Calculated properties

* MgO (Fm3̄m), complex of Ga on the Mg site and Na on the Mg site, charge -1, spin 1/2, about C2v symmetry, nucleus: Mg with 6 O at 2.03 to 2.12 Å, 4.31 Å from the atom with the most spin, mean of 2 alike: r²SCAN on HSE06 geometries (remark: this charge is never the stable one; the isotropic part lacks core polarization) ²⁵Mg Fermi contact term a_iso -7.43 MHz, b(²⁵Mg) = (A∥ − a)/2 -0.33 MHz
* Si(111) with an on-top H monolayer (one per top Si) in which I replaces H at an areal density of 5.2 nm⁻², recoil ejection of SiI from the surface, kick along the outward normal to the group SiI as a whole, which has 3 Si-Si bonds to the surface and whose Si lies 2.45 Å below the highest atom, 1.15 nm² cell at 0 K, one trajectory after a recoil of 29.17 eV, the departing fragment being the kicked atoms with any ligands that hung on them, less any that have broken away: r²SCAN molecular dynamics F_restore on the departing fragment, t = 8.77 fs 3.11 eV/Å, F_restore on the departing fragment, t = 17.8 fs 4.37 eV/Å, F_restore on the departing fragment, t = 26.93 fs 3.60 eV/Å, F_restore on the departing fragment, t = 36.19 fs 2.10 eV/Å, F_restore on the departing fragment, t = 45.59 fs 1.67 eV/Å, F_restore on the departing fragment, t = 55.16 fs 1.58 eV/Å
* CH₃OH* → CH₃* + OH* on the Mo(110) surface with 2.3 (Cp) nm⁻² preadsorbed, 1.75 nm² of surface per periodic cell: harmonic transition-state theory on RPBE//rev-vdW-DF2 (remark: any barrier to entering the layer is left out) log10(reaction probability per collision from the gas) at 300 °C, site blocking by the layer ignored -11.5
* low-cristobalite SiO₂(101) covered with OCH₃ at an areal density of 4.9 nm⁻², O atom (in HO2; bonded to O, and to C of the surface) of reacted O2 (turned into HO2 (with H from the slab, on C)), adsorbate coverage of 0.61 per nm²: HSE06 ΔSCF on r²SCAN+rVV10 geometries (remark: its lab check passed, but had no case like this; other products may be lower; less sure, as electrons probably drifted into a level that the hole pulls down) O 1s BE (vs. E_vac of the adsorbate-free surface, one-point calibration to experiment) 538.83 eV, O 1s core-level shift with respect to the substrate line 2.03 eV
* uncovered (111) face of nickel, surface Ni atom (bonded to 9 Ni, and to C of the adsorbate; 0.1 Å above the adsorbate-free surface's top heavy atom; one of 6 alike) beside reacted Mo(CO)6 (split into C5MoO5 (on Ni) and CO (on Ni)), adsorbate coverage of 1.20 per nm²: PBEsol ΔSCF on r²SCAN+rVV10 geometries (remark: its lab check passed, but had no case like this; its calibration, in a metal, may not carry over; other products may be lower; about the mean of a spin-split line) Ni 2p3/2 BE (vs. E_F, one-point calibration to experiment) 852.17 eV
* gas-phase abstraction Co(N,N,N',N'-tetramethylethylenediamine)Cl₂ + O → Co(CH₃N(CH₂)CH₂CH₂N(CH₃)CH₃)Cl₂ + OH, tmeda: tetramethylethylenediamine: ωB97X-D3(BJ) (remark: spin-contaminated) Δ_rS(298 K, 1 bar) 16.3 J/(mol K), ΔZPE of reaction -10.1 kJ/mol
* reaction NiCp(NO)* → Ni(cyclo[CCHCHCHCH])(NO)* + H* on Ni-terminated δ-Ni2Si(100) (axes b < a < c) precovered with 5.7 CH3 per nm², 1.05 nm² of surface per periodic cell: rev-vdW-DF2 (remark: this method missed its lab check on clean surfaces' barriers; the layer rearranges into a higher form than its reference, and a lower one may exist) E_TS − E_IS, with the adsorbed reactant as initial state 1.43 eV, apparent activation energy relative to the gas-phase reactant -0.04 eV
* pristine TiN(100), F atom (bonded to C, and to Ti of the surface) of intact adsorbed CF3, adsorbate coverage of 0.86 per nm²: r²SCAN on r²SCAN+rVV10 geometries atoms-in-molecules (AIM) charge on F in the ground state -0.67 e, Bader charge of F with the core hole (hole charge included) 0.01 e, number of electrons gained by the adsorbate on core-hole formation from Bader analysis, which overestimates the charge transfer 0.37
* thermal ALD of TiSi2 on Si-terminated C49-TiSi2(021) (axes a < c < b) from Ti(C6H6)2, then SiH2Cl2, doses: 10 Pa for 2 s then 100 Pa for 10 s, with 5 s purges: a mean-field microkinetic model on rev-vdW-DF2 (worse than guessing on published processes) (remark: this model missed its lab check; growth from the precursor alone may be false; the model has no sink for the precursor's carbon, so any that stays limits growth; some by-products' volatility is assumed; no growth of TiSi2, with solid C favoured; that may be false, as this functional puts deposition too far uphill; the lack of growth may be false, as a ligand can't leave in the model) net number of Si atoms deposited per unit area per cycle at 200 °C 0.00 atoms/nm², net number of Ti atoms deposited per unit area per cycle at 200 °C 0.00 atoms/nm²
* PDMAT on bare Pd(111), non-dissociative adsorption, θ = 0.95 nm⁻²: rev-vdW-DF2 (remark: the same calculation in r2SCAN+rVV10 missed its lab check; partly dissociated, with a bond stretched by over 18%) adsorbate binding energy E_b (more negative = stronger binding) -1.34 eV
* gaseous YH(NEtMe)2, name: bis(ethylmethylamido)hydridoyttrium: ωB97X-D3(BJ) net atomic charge of yttrium in the Hirshfeld scheme 0.74 e, q_Hirshfeld(terminal H on central Y) -0.28 e, least positive Hirshfeld charge on one ethylmethylamido ligand -0.24 e, most positive Hirshfeld charge on one ethylmethylamido ligand -0.22 e
* GaAl7N8 (Cm), Sr on Ga's site, an ordered alloy, with the pure elements as reservoirs: rev-vdW-DF2 with HSE06 band edges (remark: not converged with the cell's size; not checked against measurements) midgap formation energy 2.99 eV, q minimizing the formation energy E_f(q) at E_F = E_g/2 above the VBM -1 e
* the reaction SiH3Cl* → SiH3* + Cl* on Si-terminated tetragonal WSi2(112) precovered with 12.9 O per nm², 1.24 nm² cell: r²SCAN+rVV10//rev-vdW-DF2 (remark: the same calculation in rev-vdW-DF2 missed its lab check on clean surfaces' barriers; the surface itself rearranges; may include a further rebuilding of the surface; it binds differently on the clean surface) change in transition-state energy from the clean surface, with both energies relative to the gas 1.15 eV
* zinc-blende AlAs, P interstitial, defect charge -1, carrier-phonon scattering not included: r²SCAN + T-matrix and Boltzmann transport (remark: this method missed its lab check on dopants that give free carriers; the defect's scattering is probably a little low) lattice contribution to the thermal conductivity at 300 K with 1 × 10¹⁷ defects per cm³ 100 W m⁻¹ K⁻¹, κ_ph (T = 300 K, n_def = 1 × 10¹⁸ cm⁻³) 96.1 W m⁻¹ K⁻¹, lattice thermal conductivity at 300 K for a defect concentration of 1 × 10¹⁹ cm⁻³ 72.7 W m⁻¹ K⁻¹, lattice thermal conductivity (LTC) with 1 × 10^20 defects/cm^3 at T = 300 K 31.1 W m⁻¹ K⁻¹, lattice thermal conductivity at 300 K for a defect concentration of 1 × 10²¹ cm⁻³ 10.4 W m⁻¹ K⁻¹
* hexagonal GaN, complex of B on the Ga site and the Be interstitial, q = 0: r2SCAN (remark: such values missed their lab check, which had only other elements) initial-state contribution to the Ga 2p XPS binding-energy shift from the pristine crystal, averaged over 2 atoms 2.8 Å from the defect centre 0.20 eV, initial-state Ga 2p core-level shift ΔE_B with respect to the perfect crystal for the atom at 3.0 Å from the defect centre -0.51 eV, initial-state contribution to the Ga 2p XPS binding-energy shift from the pristine crystal, averaged over 2 atoms 3.1 Å from the defect centre 0.36 eV, Ga 2p BE(defective) − BE(pristine), initial state only, 2-atom mean for the lower-valued of 2 kinds of site at 3.3 Å from the defect centre -0.05 eV, mean Ga 2p BE shift vs. defect-free bulk in the initial-state approximation (2 atoms 3.3 Å from the defect centre, higher-valued of 2 groups at this distance) 0.17 eV
* Ti-N bond breaking by aqueous HCl etchant on surface-oxidized Ti nitride (surface cluster model TiF₃-NHTi(OH)₃), reactants plus 3 explicit H2O, preformed etchant complex conc. 1 M, incoming group attaches to the metal first: ωB97M-V/C-PCM//B3LYP-D4 (remark: this method missed its lab check; the metal has fewer neighbors than in many solids, so may react far more easily than its film; the metal may hold too few waters; ωB97M-V's barriers on metals are below measured ones; forms with a further bridge, which can be much lower, were left out) Gibbs free energy of activation ΔG‡ at 25 °C for the greatest climb from the reactants or any previously reached minimum 35.6 kJ/mol, log10 of the pseudo-first-order Eyring rate constant per bond in s⁻¹ at 25 °C and 1 mol/L preassociated etchant 6.6
* amorphous ternary oxide containing indium and zinc in a mole ratio of 1 to 5, O atom (bonded to 1 In and 3 Zn; 3.41 Å from the defect) at an O vacancy holding one H (charge +1; as H on metal; the missing O was bonded to 1 In and 3 Zn; nearest metals Zn at 2.1 Å, Zn at 2.2 Å, Zn at 2.4 Å, In at 2.4 Å and Zn at 3.1 Å): LAK on r²SCAN geometries (remark: such values missed their lab check; a learned potential made the glass) ¹⁷O QCC (C_Q) 2.88 MHz
* O vacancy near the interface of a Hf₀.₅Zr₀.₅O₂ and SiO₂ bilayer on Si(001), Hf₀.₅Zr₀.₅O₂ outermost, 2.7 Å into the amorphous Hf0.5Zr0.5O2 from interface 2, the first interface of SiO2 with Hf0.5Zr0.5O2, at a site bonded to 1 Hf + 2 Zr: HISS (remark: one site in one model; a metastable level in HSE06; the same calculation in HSE06 missed its lab check) trap energy E_T − E_V for the +1/0 transition, referenced to the Si valence band 1.02 eV
* HfZrO4 (Pc), Si on Hf's site next to W on Hf's site, polar orthorhombic phase, Hf and Zr in alternate (001) planes, charge +1, spin 1/2, about C1 symmetry, nucleus: Zr with 7 O at 2.05 to 2.26 Å, 3.38 Å from the atom with the most spin: PBEsol on HSE06 geometries (remark: hardly checked against measurements for such a metal; the isotropic part lacks core polarization) ⁹¹Zr anisotropic hyperfine coupling constant b (A∥ = a + 2b) 0.76 MHz
* GeSe (amorphous), reaction Ge-Ge + HF → Ge-F + H-Ge of one molecule with one Ge-Ge bond, reactants, molecule in place by a typical 2.53 Å Ge–Ge bond, attacked Ge bonded to 2 Se and 2 Ge, the Ge that leaves bonded to 2 Se and 2 Ge at 95°, 108° and 139° to the bond: r²SCAN+rVV10 (remark: a learned potential made the glass) distance between the attacked and leaving Ge atoms 2.52 Å, d(Ge–F) between the attacked atom and the F from the molecule 2.65 Å, separation between the incoming molecule's F and the transferred H 0.97 Å, Ge···H distance (leaving atom to transferred atom) 3.69 Å
* RhCp(CO)2 + O₃ thermal ALD of Rh on an Rh(211) substrate, doses: 10 Pa for 2 s then 100 Pa for 10 s, with 5 s purges: a mean-field microkinetic model on RPBE//rev-vdW-DF2 (worse than guessing on published processes) (remark: this model missed its lab check; every site acts as a step edge in the model; the precursor already loosens a ligand as it lands; the model has no sink for the precursor's carbon, so any that stays limits growth; crowding rests on a rough rule; saturation is unsure, as dense layers rebuild the surface; self-limited growth) net number of Rh atoms deposited per unit area per cycle at 300 °C 6.0 atoms/nm²
* HfO₂ (Pca2₁), complex of C on the O site and F on the O site, charge +2, spin 1/2, on the O site with 3 Hf at a mean 2.10 Å and the O site with 3 Hf at a mean 2.10 Å, about C1 symmetry, nucleus: F with 3 Hf at 2.15 to 2.43 Å, part of the defect, 2.76 Å from the atom with the most spin: r²SCAN on HSE06 geometries (remark: the electron may be partly the host's own) site spin magnetisation (Voronoi-cell integration) 0.018 electrons
* gas-phase dissociative electron attachment e⁻ + CoF(iPr-amd) → Co(iPr-amd) + F⁻, iPr-amd: N,N'-diisopropylacetamidinato: ωB97M-V//ωB97X-D3(BJ) (remark: not checked against measurements) thermodynamic threshold (T = 0 K) 2.29 eV
* beta-Ga₂O₃, complex of Li on the Ga site and S on the O site, net charge 0, Ga and O sites with Ga–O bond lengths of 1.84–1.87 Å (×4) and 1.84–1.94 Å (×3) respectively: r2SCAN (remark: such values missed their lab check) initial-state O 1s core-level shift ΔE_B with respect to the perfect crystal for the atom at 1.3 Å from the defect centre 0.92 eV, initial-state O 1s core-level shift ΔE_B with respect to the perfect crystal for the atom at 2.0 Å from the defect centre -1.48 eV, initial-state O 1s core-level shift ΔE_B with respect to the perfect crystal for the atom at 2.1 Å from the defect centre -1.16 eV, O 1s binding energy shift from the defect-free crystal in the initial-state approximation, for one atom 3.3 Å from the defect centre (lower value of 2 site types at this distance) -0.19 eV, initial-state ΔE_B(O 1s) w.r.t. perfect crystal (one atom at r = 3.3 Å from defect center, higher-valued of 2 site types at this r) 0.19 eV, initial-state O 1s core-level shift ΔE_B with respect to the perfect crystal for the atom at 3.4 Å from the defect centre 0.15 eV
* aqueous conversion of [Ba(C4H4O6)(H2O)6] (distorted tricapped trigonal prismatic, singlet, ligand bound by 2 alcohol OH and 1 carboxyl O, protonated at coordinated alcohol O ×2) to [Ba(C4H4O6)(H2O)5] (dodecahedral, singlet, ligand bound by 2 alcohol OH and 1 carboxyl O, protonated at coordinated alcohol O ×2), balanced by liquid water; ligand, in any protonation state: L-tartrate: LC-ωPBE-D3(BJ)/SMD//B3LYP-D4 with no outer waters (remark: not checked against measurements) standard-state Gibbs free energy change (25 °C) -6.1 kJ/mol
* MoOCl₄(ads) → MoCl₄(ads) + O(ads) on Mo₃Si(110) (Si termination, H precoverage 14.8 nm⁻²), 1.35 nm² of surface per periodic cell: r²SCAN+rVV10//rev-vdW-DF2 (remark: the same calculation in rev-vdW-DF2 missed its lab check on clean surfaces' barriers; the layer rearranges into a higher form than its reference, and a lower one may exist; it may split as it lands; the saddle has no imaginary mode on a rigid slab; the saddle is mainly another motion than the bond's breaking) E_TS − E_IS, with the adsorbed reactant as initial state 0.81 eV
* adsorbed Mo(C₆H₆)₂ on the Mo–Si-terminated t-MoSi₂(110) surface (t = tetragonal): rev-vdW-DF2 ΔZPE of adsorption 0.02 eV, total net Bader charge summed over the adsorbate atoms 0.10 e, ΔΦ_ads at an area of 1.61 nm² per adsorbate -0.91 eV, top harmonic vibrational frequency of the adsorbed species 3093 cm⁻¹
* diffusion of the F interstitial or interstitialcy along the (10-12) twin boundary in WC-type TaN: PBEsol (remark: not checked against measurements) migration barrier E_m, [12̄10] direction 1.70 eV
* interstitial O in amorphous InGaZnO4 of low density (5.53 g/cm³), at a site where it rests at charge 0 as a peroxide ion, with O bonded to Zn at 2.06 Å, Ga at 2.28 Å, In at 2.38 Å, and O bonded to Zn at 2.01 Å, In at 2.19 Å: r2SCAN (remark: a learned potential made the glass; not checked against measurements, and a related check on crystals missed; a single hole may be bound too weakly; one site in one model) effective electron–electron correlation energy U -0.04 eV
* short-circuited SrMoO₃/BaTiO₃/SrMoO₃ (001) capacitor with a tetragonal P4mm film and SrO-terminated electrodes, 17 cation layers, TiO₂-terminated, cubic perovskite SrMoO₃ strained to match the film, abrupt interfaces, single domain: PBEsol in Quantum ESPRESSO on r²SCAN+rVV10 geometries (remark: the same calculation in HSE06 missed its lab check; carriers spilled into the film in r2SCAN+rVV10, so barriers and fields reflect a pinned band edge, not the interface) Schottky barrier for electrons Φ_Bn (P away from the contact) 0.10 eV, electron injection barrier at the electrode to which the polarization points -0.31 eV, E_F − E_V at the interface that the polarisation points away from 1.72 eV, p-type Schottky barrier with polarisation pointing towards the interface 2.13 eV
* NaTaO₃ with the perovskite structure, (110) epilayer with 0% biaxial strain, sp. gr. P1̄, pseudocubic a ≤ b: PBEsol (remark: the same calculation in r2SCAN+rVV10 missed its lab check; r2SCAN+rVV10 missed a lab check of how strain shifts anatase's soft mode; the soft mode is very sensitive to the pseudopotentials) soft-mode frequency along the a axis 81 cm⁻¹, soft TO mode frequency for E ∥ b 98 cm⁻¹, frequency of the c-polarised soft phonon 81 cm⁻¹, fractional soft-mode contribution to ε_ion along a 0.39, fraction of the b-axis ionic permittivity due to the soft mode 0.89, soft-mode fraction of the ionic dielectric constant along c 0.63
* C (Fd3̄m), W substitutional, charge 0, spin 1, about Td symmetry, nucleus: C with 4 C at 1.50 to 1.56 Å, 2.59 Å from the atom with the most spin, mean of 12 alike: PBEsol on HSE06 geometries isotropic ¹³C hyperfine coupling constant 26.6 MHz, axial component b of the carbon-13 hyperfine tensor (A∥ = a + 2b) 1.62 MHz, site spin magnetisation (Voronoi-cell integration) 0.029 electrons